Simulation summary

MoO2Cl2 adsorbed on the bare (111) facet of Ni, coverage 1.20 per nm², intact by vdW-DF2 (remark: at best metastable, as a reacted form is lower in r2SCAN+rVV10) -> shortest bond from adsorbate Mo to surface Ni 2.48 Å